We ran r²SCAN+D3(BJ) on an In-for-Sn substitution in Sn2NbS6 (C2/m) (substitution level 1/12) (remark: doubtful: the cells may differ in a second way, such as a distortion that only some of them made, so their differences needn't come from the stated change) and found that its density of states within about 0.4 eV of the Fermi level is 0.235 states/eV per atom.

When an O-for-C substitution (site 1 of 2) in AlNb4C3 MAX phase (x_O = 16.7%) is calculated with DFT (PBEsol), the density of states within about 0.4 eV of the Fermi level is 0.396 states/eV per atom.

When a neutral Fr monovacancy in HgFr2F6 (Fm-3m) (36-atom simulation cell) is calculated with DFT (PBEsol) (remark: doubtful: the average over energy may be far from the value at the Fermi level itself, and can even change the other way), the density of states within about 0.4 eV of the Fermi level is 0.633 states/eV per atom.

We ran AM05 on In2LaS4 (Cmmm) and found that its density of states within about 0.4 eV of the Fermi level is 0.162 states/eV per atom.

When a neutral Cu vacancy (site 2 of 2) in AgCu2I4 (I-4) (35-atom cell) is calculated with BLYP, the density of states within about 0.4 eV of the Fermi level is 0.865 states/eV per atom.

When a Cl-for-S substitution in AgZr2S4 (Fd-3m) (substitution level 1/32) is calculated with HSE06 hybrid DFT, the density of states within about 0.4 eV of the Fermi level is 0.331 states/eV per atom.

When neutral antisite Ga on the Sc sublattice in Ga10NiCoSc2 (P4/mmm) (28-atom simulation cell) is calculated with DFT (PBEsol), the density of states within about 0.4 eV of the Fermi level is 0.343 states/eV per atom.

We ran HSE06 hybrid DFT on a neutral Au monovacancy in BiCuAuIn (P3m1) (36-atom simulation cell) and found that its density of states within about 0.4 eV of the Fermi level is 0.326 states/eV per atom.